Computed values

formula & space group & system & method & remark & result \\
\hline
Ni2Si & Pnma & randomly placed F atoms on Ni sites, 6.2 per 100 lattice sites, or 9% of the Ni sites & DFT-PBEsol & many defects may have changed form on relaxing & typical distance from F to the nearest F 3.13 Å; typical distance from F to the nearest Si 1.74 Å; typical distance from F to the nearest Ni 2.27 Å; typical distance from Si to the nearest Si 3.07 Å; typical distance from Si to the nearest Ni 2.26 Å; typical distance from Ni to the nearest Ni 2.51 Å \\
trigonal Ta$_{2}$N & P-3m1 & randomly distributed substitutional F on N sites, N-site fraction 9%, overall site fraction 3.0/100 & DFT-PBEsol & many defects may have changed form on relaxing & typical distance from F to the nearest F 4.35 Å; typical distance from F to the nearest N 2.95 Å; typical distance from F to the nearest Ta 2.13 Å; typical distance from N to the nearest N 3.04 Å; typical distance from N to the nearest Ta 2.14 Å; typical distance from Ta to the nearest Ta 2.91 Å \\
cubic TaC & Fm-3m & randomly distributed substitutional F on C sites, C-site fraction 24%, overall site fraction 12.0/100 & DFT-PBEsol & the lattice partly rebuilt itself on relaxing & typical distance from F to the nearest F 2.28 Å; typical distance from F to the nearest C 2.68 Å; typical distance from F to the nearest Ta 2.11 Å; typical distance from C to the nearest C 3.11 Å; typical distance from C to the nearest Ta 2.10 Å; typical distance from Ta to the nearest Ta 2.93 Å \\